First-principles data

Crystal  Symmetry  Case  Theory  Remark  Result
Ti(HI)NI on N/Ti-terminated TiN(100)  -  -  RPBE//rev-vdW-DF2  the same calculation in rev-vdW-DF2 missed its lab check  formation energy referenced to solid Ti and gas-phase HI, NH3 and H2 -1.33 eV
gas-phase ion-pair formation e⁻ + GaCl2(Me-amd) → GaCl2⁻ + Me-amd⁺ (rearranged) + e⁻  -  Me-amd: N,N'-dimethylacetamidinato  ωB97M-V//ωB97X-D3(BJ)  not checked against measurements  thermochemical threshold at 0 K 9.18 eV
β-Si3N4(0001) functionalized with NH2 at 6.0/nm² and NH at 6.0/nm²  -  band of the symmetric N-H stretch of weakly hydrogen-bonded NH2 bonded to Si (7 modes per cell) at the reacting site before the step N-H* + MoCl5 → N-MoCl4* + HCl, 1.5 nm² per periodic cell  r2SCAN+rVV10  such values missed their lab check in r2SCAN+rVV10; rough for a hydrogen-bonded group  anharmonic vibrational frequency in the Morse approximation 3340 cm^-1
GaInO4Zn  P2/m, no. 10  Ir substituting for Ga, Ga and Zn ordered in rows, charge +3, spin 1/2, about Cs symmetry, nucleus: In with 6 O at 2.15 to 2.23 Å, 4.87 Å from the atom with the most spin  DD-PBE0 on HSE06 geometries  -  indium-115 quadrupole coupling constant eQV_zz/h 187 MHz; integrated spin magnetization in the atom's Voronoi volume 0.000 electrons
loss of F⁻ from SnFCl3 on gas-phase electron attachment to leave neutral SnCl3  -  -  B2GP-PLYP-D3(BJ)//ωB97X-D3(BJ)  not checked against measurements  thermochemical threshold at 0 K 1.18 eV
an O vacancy near the interface of amorphous HfO2 on amorphous In3GaZn2O8  -  6.4 Å into the amorphous In3GaZn2O8 from interface 1, total charge +2, reaction: H in the O vacancy + H on a nearby anion → the vacancy + H2  HISS  one path at one site in one model; the reactants have a lower arrangement; not checked against measurements  Ea (forward) 1.21 eV; ΔE_rxn 0.31 eV
reaction WCl(NH2)(g) + e⁻ → WCl⁻(g) + NH2(g)  -  -  B2GP-PLYP-D3(BJ)//ωB97X-D3(BJ)  not checked against measurements; a ground state's spin is unsure  thermochemical threshold at 0 K 2.71 eV
Si(111) whose top-layer Si atoms each carry one H  -  etch step (*Si)SiF3 + H2O(g) → *SiH + SiF3(OH)(g) (H2O breaking the last Si-Si back bond), 1.15 nm² slab cell  r2SCAN+rVV10  -  product-state length of the new Si-H bond 1.50 Å